First-principles data

1. BNi (Cmcm, orthorhombic): LDA ΔE_f -0.30 eV atom⁻¹; vs measured: formation enthalpy -46.4 kJ/mol (orthorhombic, 298 K)
2. In2Na2Se3Te (C2, monoclinic): GGA-PBEsol transverse wave speed c_T in a polycrystalline solid 1.221 km/s, θ_D from the mean sound velocity 129.7 K
3. In2Te5 (I4/m, tetragonal): GGA-PBEsol hole eff. mass (directional harmonic avg.) 0.289 mₑ, Hill-averaged shear modulus G_H 15.22 GPa, E_VRH 36.30 GPa, C11 42.29 GPa, C12 3.61 GPa
4. BaO3Pd (C2/m, monoclinic): r2SCAN+D3(BJ)-ATM ε_s 20.1
5. Ga4P4SZn (R3m, rhombohedral): r2SCAN+SOC ΔE_f -0.61 eV atom⁻¹
6. Al2Ba2Pt (R-3m, rhombohedral): MACE-MPA-0 (machine-learned potential) (remark: without LO-TO splitting) highest optical phonon frequency at Γ 302 1/cm
7. GeInTe2 (R-3m, rhombohedral), +1% [1-100] uniaxial strain: r²SCAN wavenumber of the lowest-lying optical phonon at the Brillouin zone centre (negative if imaginary) 21.45 1/cm
8. SrMgAg2Si2 (P-3m1): vdW-DF-cx DOS within ~0.2 eV of E_F 0.400 states/eV per atom